{"compound": "FO15Pt7Rh", "space_group": "#6", "method": "B3LYP", "calculated band gap [eV]": 1.31}
{"compound": "BeLu2S4", "space_group": "#62", "method": "HSE06", "calculated band gap [eV]": 3.45}
{"compound": "HfK2S3SeZn", "space_group": "#8", "method": "HSE06", "calculated band gap [eV]": 1.98}
{"compound": "KO2Sc", "space_group": "#166", "method": "HSE06", "calculated band gap [eV]": 5.37}